Simulation summary

LDA predicts that Al_{Mg} (site 1 of 3) in Mg3Ga2SnO8 in Cm, no. 8 (1 in 6) (remark: doubtful: it includes the strain energy of another functional's geometry) has a substitution energy E_sub of -0.7 eV.
r2SCAN+D3(BJ) predicts that Zr2TiSnS8 in P2/m, no. 10 has a lattice constant a of 6.302 angstrom, a unit cell dimension b of 3.603 angstrom and a cell parameter along the c axis of 11.62 angstrom.
HSE03 gives Pt2Cu5(001) surface in C2/c, no. 15 (17.0 Å film) a work function of 4.6 eV.
vdW-DF2 gives Mg4NiO5 in C2/m (remark: doubtful) an average electron effective mass of 2.88 mₑ.
r²SCAN predicts that Ag2BiSbF8 in I4/mmm, no. 139 (remark: doubtful: the cell and its end members may not have kept one structure) has an energy of mixing ΔE_mix (reference states: AgBiF4 and AgSbF4, both in space group P4/mmm) of 0.057 meV per atom.
PBEsol predicts that Zr2Ti4NbN7 in Immm, no. 71 has a ΔH_f of -1.8 eV per atom.
N12-SX predicts that a sheet of HfTiSnS6 in R3 (2 layers) (remark: doubtful: the cells may differ in a second way, such as a distortion that only some of them made, so their differences needn't come from the stated change) has an ionization energy of 7.1 eV.
PBEsol predicts that a 2D slab of Pt3S2Te2Se2 has a conduction band minimum below the vacuum level of 4.4 eV.